Calculated properties

Task: estimate the DFT (PBEsol) result for Ga substituting for Si (site 2 of 3) in Pt2Pd2GeSi3 in Pm (8.33% Ga).
Answer: D(E) averaged from about 0.4 eV below to about 0.4 eV above EF 0.255 states/eV per atom

Task: estimate the HSE06@PBE result for GeO8SiSnZr in I-4, tetragonal.
Answer: theoretical energy gap 4.53 eV

Q: What does DFT (PBEsol) give for a substitutional Zn impurity at the Al site (Zn_Al) (site 3 of 5) in Al5CuNi in R3m, rhombohedral (1 out of 20)?
A: The ΔE_sub is 0.12 eV.

Task: estimate the DFT (PBEsol) result for the (100) CNTi4 surface in I-4m2, tetragonal (6.2 Å thin film).
Answer: surface energy per unit area 2.07 J m⁻²

Task: estimate the r2SCAN meta-GGA result for a substitutional Mn impurity at the Fe site (Mn_Fe) (site 1 of 2) in B4CoFe2Ni in Pm, monoclinic (1 out of 8) (remark: doubtful).
Answer: D(E) averaged from about 0.4 eV below to about 0.4 eV above EF 0.447 states/eV per atom, near-EF spin polarization -14.42 %, total spin moment per cell 9.603 μB and maximum spin magnetic moment on a single atom 1.859 μB

Task: estimate the PBE+D3(BJ) result for a 2D form of GeS2Se2Sn in P2/m, monoclinic (1 layer thick).
Answer: ionization potential 5.79 eV

Task: estimate the HSE06@PBE result for the (001) F2HNa3 surface in C2/m, monoclinic (19.0 Å thin film).
Answer: conduction band minimum below the vacuum level 0.71 eV

Task: estimate the HSE06 hybrid DFT result for a 2D form of HSi3 (Br substituted for the outermost H atoms).
Answer: theoretical energy gap 1.57 eV